Computed values

Within PET-MAD-S 1.6+D3(BJ) (machine-learned potential), InGaAs2 in Cm (Cm order with 44% unlike pairs) is found to have an energy relative to the Cm ordering with 61% unlike pairs of 9.770 meV atom⁻¹.